formula; space group; system; functional; remark; energy relative to the R-3m order [meV/atom]
NaSnS2; P4/mmm; -; SevenNet-l3i5 (machine-learned potential); -; 26.71
PtAu; Imma; -; PBEsol; doubtful; 28.36
TaWC2; Fd-3m; -; PBEsol; doubtful: it includes the strain energy of another functional's geometry; 0.751
ordered Ta0.5Nb0.5C; Fd-3m; -; LDA (VWN); doubtful: it includes the strain energy of another functional's geometry; 0.008
VNbC2; P4/mmm; -; PBE; doubtful: it includes the strain energy of another functional's geometry; 34.23
ordered PbSe0.5Te0.5; P4/mmm; P2/m ordered phase, 67% dissimilar pairs; LDA; doubtful: it includes the strain energy of another functional's geometry; 29.87
ordered Sc0.5Ga0.5N; P4/mmm; -; PBEsol; -; 58.26
MgAl; Imma; -; MACE-MPA-0 (machine-learned potential); -; -7.642
Zr2CN; Fd-3m; -; LDA; doubtful: it includes the strain energy of another functional's geometry; -0.022
ordered Mg0.5Zn0.5Se; P4/mmm; -; LDA; -; -8.050
CoNi; Imma; -; EAM (force field); -; 30.95
Nb2CN; Imma; -; vdW-DF; doubtful: it includes the strain energy of another functional's geometry; 20.59